BaTiO$_{3}$ perovskite (2 Ta_Ti + 1 Ba vacancy per 8 f.u.), zero-stress geometry with Cm symmetry, lowest-energy atomic arrangement found, axes chosen so that a$_{pc}$ ≤ b$_{pc}$ ≤ c$_{pc}$ | PBEsol on r²SCAN+rVV10 geometries (remark: not checked against measurements) | mean Born effective charge of Ti along a: 6.44 e | mean Born effective charge of Ti along b: 6.44 e | mean Born effective charge of Ti along c: 6.07 e | mean Born effective charge of O along a: -3.09 e | mean Born effective charge of O along b: -3.09 e | mean Born effective charge of O along c: -2.98 e
rutile TiO$_{2}$ with 2 Pb_Ti and 2 V_O per 8-f.u. cell, space group Cm, lowest-energy configuration sampled, fully relaxed at zero pressure, a ≤ b in the parent rutile frame | PBEsol on r²SCAN+rVV10 geometries (remark: not checked against measurements; the rutile cell is probably only metastable; the rutile cell is partly reconstructed) | mean Born effective charge of Ti along a: 5.85 e | mean Born effective charge of Ti along b: 5.85 e | mean Born effective charge of Ti along c: 5.49 e | mean Born effective charge of Pb along a: 3.47 e | mean Born effective charge of Pb along b: 3.47 e | mean Born effective charge of Pb along c: 3.31 e
TiO$_{2}$ in the rutile structure with La on 2 of the Ti sites and 1 O site left vacant in 8 formula units, most stable configuration considered, (110) epilayer with +2% biaxial strain, P1 symmetry, undistorted rutile axes ordered so that a ≤ b | PBEsol on r²SCAN+rVV10 geometries (remark: not checked against measurements; the rutile cell is partly reconstructed; for one orientation of the dopants) | mean Born effective charge of Ti along a: 4.69 e | mean Born effective charge of Ti along b: 4.80 e | mean Born effective charge of Ti along c: 5.54 e | mean Born effective charge of La along a: 4.19 e | mean Born effective charge of La along b: 4.38 e | mean Born effective charge of La along c: 4.75 e
BaTiO$_{3}$ perovskite (2 Nb_Ti + 1 Ba vacancy per 8 f.u.), zero-stress geometry with Cm symmetry, lowest-energy atomic arrangement found, axes chosen so that a$_{pc}$ ≤ b$_{pc}$ ≤ c$_{pc}$ | PBEsol on r²SCAN+rVV10 geometries (remark: not checked against measurements) | mean Born effective charge of Ti along a: 6.32 e | mean Born effective charge of Ti along b: 6.32 e | mean Born effective charge of Ti along c: 6.27 e | mean Born effective charge of O along a: -3.02 e | mean Born effective charge of O along b: -3.02 e | mean Born effective charge of O along c: -3.04 e
perovskite SrTiO3 with 1 Ba for Sr in 4 formula units, (110) film at 0% biaxial strain, space group Pm, pseudocubic axes a ≤ b | PBEsol on r²SCAN+rVV10 geometries (remark: not checked against measurements; for one orientation of the dopants) | mean Born effective charge of Ti along a: 6.92 e | mean Born effective charge of Ti along b: 6.92 e | mean Born effective charge of Ti along c: 6.98 e | mean Born effective charge of O along a: -3.18 e | mean Born effective charge of O along b: -3.18 e | mean Born effective charge of O along c: -3.20 e
rutile TiO2 with 1 Zn for Ti and 1 W for Ti in 8 formula units, lowest arrangement found, stress-free, space group Cm, the ideal rutile cell's axes a ≤ b | PBEsol on r²SCAN+rVV10 geometries (remark: not checked against measurements; functionals give different space groups) | mean Born effective charge of Ti along a: 6.01 e | mean Born effective charge of Ti along b: 6.01 e | mean Born effective charge of Ti along c: 6.77 e | mean Born effective charge of W along a: 8.43 e | mean Born effective charge of W along b: 8.43 e | mean Born effective charge of W along c: 7.60 e
TiO$_{2}$ anatase, (100) film at +1% biaxial strain, space group Imma, the ideal anatase cell's axes | PBEsol on r²SCAN+rVV10 geometries (remark: not checked against measurements) | mean Born effective charge of Ti along a: 6.66 e | mean Born effective charge of Ti along b: 6.41 e | mean Born effective charge of Ti along c: 5.72 e | mean Born effective charge of O along a: -3.33 e | mean Born effective charge of O along b: -3.21 e | mean Born effective charge of O along c: -2.86 e
perovskite SrTiO3 with 2 Ba for Sr in 8 formula units, one quasi-random cell, stress-free, space group Cm, pseudocubic axes a ≤ b ≤ c | PBEsol on r²SCAN+rVV10 geometries (remark: not checked against measurements) | mean Born effective charge of Ti along a: 7.13 e | mean Born effective charge of Ti along b: 6.87 e | mean Born effective charge of Ti along c: 6.87 e | mean Born effective charge of O along a: -3.25 e | mean Born effective charge of O along b: -3.16 e | mean Born effective charge of O along c: -3.16 e
anatase TiO$_{2}$ supercell of 8 formula units with 2 Ti replaced by Y and 2 Li added interstitially, lowest-energy arrangement identified, zero stress, space group P$\bar{1}$, ideal anatase cell setting with a ≤ b | PBEsol on r²SCAN+rVV10 geometries (remark: not checked against measurements; the anatase cell is partly reconstructed) | mean Born effective charge of Ti along a: 6.47 e | mean Born effective charge of Ti along b: 5.70 e | mean Born effective charge of Ti along c: 5.33 e | mean Born effective charge of Y along a: 4.06 e | mean Born effective charge of Y along b: 4.25 e | mean Born effective charge of Y along c: 3.90 e
rutile TiO2 with 3 Te for Ti in 8 formula units, one quasi-random cell, stress-free, space group C2, the ideal rutile cell's axes a ≤ b | PBEsol on r²SCAN+rVV10 geometries (remark: not checked against measurements) | mean Born effective charge of Ti along a: 5.15 e | mean Born effective charge of Ti along b: 5.15 e | mean Born effective charge of Ti along c: 7.42 e | mean Born effective charge of Te along a: 5.11 e | mean Born effective charge of Te along b: 5.11 e | mean Born effective charge of Te along c: 6.94 e
rutile TiO2, (001) film clamped to the lattice of IrO2, space group P42/mnm, the ideal rutile cell's axes a ≤ b | PBEsol on r²SCAN+rVV10 geometries (remark: not checked against measurements) | mean Born effective charge of Ti along a: 6.55 e | mean Born effective charge of Ti along b: 6.55 e | mean Born effective charge of Ti along c: 7.51 e | mean Born effective charge of O along a: -3.27 e | mean Born effective charge of O along b: -3.27 e | mean Born effective charge of O along c: -3.75 e
perovskite SrTiO3 with 1 La for Sr and 1 Ga for Ti in 8 formula units, one quasi-random cell, stress-free, space group P1, pseudocubic axes a ≤ b ≤ c | PBEsol on r²SCAN+rVV10 geometries (remark: not checked against measurements; its symmetry isn't settled) | mean Born effective charge of Ti along a: 6.85 e | mean Born effective charge of Ti along b: 6.89 e | mean Born effective charge of Ti along c: 6.90 e | mean Born effective charge of Ga along a: 4.24 e | mean Born effective charge of Ga along b: 4.18 e | mean Born effective charge of Ga along c: 4.18 e
Al-doped, O-deficient anatase TiO$_{2}$ (4 Al_Ti + 2 V_O in 12 f.u.), lowest-energy arrangement identified, zero stress, space group C2/c, ideal anatase cell setting with a ≤ b | PBEsol on r²SCAN+rVV10 geometries (remark: not checked against measurements) | mean Born effective charge of Ti along a: 4.96 e | mean Born effective charge of Ti along b: 4.91 e | mean Born effective charge of Ti along c: 5.19 e | mean Born effective charge of Al along a: 3.68 e | mean Born effective charge of Al along b: 2.80 e | mean Born effective charge of Al along c: 3.31 e
rutile-type TiO$_{2}$ with 1 S substituted for O per 8 formula units, stress-free, space group Cm, the ideal rutile cell's axes a ≤ b | PBEsol on r²SCAN+rVV10 geometries (remark: not checked against measurements) | mean Born effective charge of Ti along a: 5.60 e | mean Born effective charge of Ti along b: 5.57 e | mean Born effective charge of Ti along c: 7.35 e | mean Born effective charge of O along a: -2.85 e | mean Born effective charge of O along b: -2.81 e | mean Born effective charge of O along c: -3.74 e
anatase TiO$_{2}$ with 1 Ti replaced by Sn in a supercell of 8 formula units, (101) film at -2% biaxial strain, space group Cm, the ideal anatase cell's axes | PBEsol on r²SCAN+rVV10 geometries (remark: not checked against measurements) | mean Born effective charge of Ti along a: 6.13 e | mean Born effective charge of Ti along b: 6.53 e | mean Born effective charge of Ti along c: 5.45 e | mean Born effective charge of Sn along a: 4.72 e | mean Born effective charge of Sn along b: 4.72 e | mean Born effective charge of Sn along c: 4.80 e
rutile TiO2 with 1 Y for Ti and 1 Ta for Ti in 8 formula units, lowest arrangement found, stress-free, space group Cm, the ideal rutile cell's axes a ≤ b | PBEsol on r²SCAN+rVV10 geometries (remark: not checked against measurements) | mean Born effective charge of Ti along a: 5.70 e | mean Born effective charge of Ti along b: 5.70 e | mean Born effective charge of Ti along c: 6.85 e | mean Born effective charge of Y along a: 4.32 e | mean Born effective charge of Y along b: 4.32 e | mean Born effective charge of Y along c: 5.20 e